Computed values

We ran TASK on delafossite AgAlO2 (R-3m) and found that its theoretical E_g^dir − E_g (TASK) is 1.65 eV.
When Dy9F11S8(141) surface (Imm2) is calculated with r2SCAN+rVV10, the surface energy σ is 1.04 J/m^2.
We ran r²SCAN on CdGe6Si2S (R3m) and found that its density ρ is 4.66 g/cm3 and its cohesion energy is 3.78 eV per atom.
We ran r2SCAN+U+rVV10 on CaTiCl6 (R-3) and found that its bulk elastic modulus is 27 GPa.
We ran r2SCAN+rVV10 on Cs8In27Sb19 (R3) and found that its formation energy per atom is -0.36 eV per atom.
When Ga3Al (Cm) is calculated with r²SCAN, the formation energy per atom is 0.03 eV per atom.
We ran phonons alone in r2SCAN, at 300 K on RuRh3In4 (P4/mmm) (spin-orbit: if heavy) and found that its resistivity due to phonon scattering at 300 K, calculated with the r2SCAN functional and any correction for spin-orbit interaction is 3.94 μΩ cm and its r2SCAN electron mean free path at 300 K, including any spin-orbit correction is 61.9 nm.
When LaSb4Sc2Th (R-3m) is calculated with r²SCAN, the V/N is 29.5 Å³/atom.
When Li2Cu4AlSi (P4/mmm) is calculated with r²SCAN, the variation of reflectance R with polarisation at 633 nm is 1 points and the CIELAB a* − b* is 14.
When C3ScW2 (P6_3/mmc) is calculated with linear response in r2SCAN, the electron-phonon coupling constant λ is 0.64.
When MgVSiO4 (P4122) is calculated with r2SCAN+U (remark: without scattering by spins), the lattice thermal conductivity along the a axis at 300 K from the Boltzmann transport equation with r2SCAN+U is 24.53 W m⁻¹ K⁻¹, the lattice thermal conductivity along the b axis at 300 K (BTE, r2SCAN+U) is 24.53 W m⁻¹ K⁻¹, the r²SCAN+U Boltzmann transport lattice thermal conductivity κ_lat along [001] at 300 K is 24.76 W m⁻¹ K⁻¹, the r2SCAN+U Boltzmann-transport lattice thermal conductivity κ_l along the highest-κ direction at 300 K is 24.76 W m⁻¹ K⁻¹ and the directionally averaged isotopically pure lattice thermal conductivity κ_lat at 300 K from the Boltzmann transport equation with r²SCAN+U is 24.90 W m⁻¹ K⁻¹.
We ran r²SCAN on BiRbSn(001) surface (Pnma) and found that its VBM depth below vacuum is 3.65 eV.
We ran HSE06 with spin-orbit coupling where it matters on Cl2PtSnTe2 (R-3m) and found that its effective mass of electrons is 0.47 m0.
When RhVO4 (rhodium vanadate) (Imma) is calculated with r2SCAN+U, the V/N is 10.4 Å³/atom.
We ran r²SCAN on Zn2Zr (P6_3/mmc) and found that its magnetic moment per atom is 0.38 μ_B/atom. Measurements on Zn2Zr (Fd-3m) find a saturation moment per atom of 0.0523 μB (polycrystal, zero field, extrapolated from 2-4 T, magnetization).
We ran r²SCAN on Bi2OSr4 (I4/mmm) and found that its density ρ is 5.88 g/cm3, its energy relative to the most stable decomposition products is -65 meV atom⁻¹ and its cohesion energy is 3.80 eV per atom.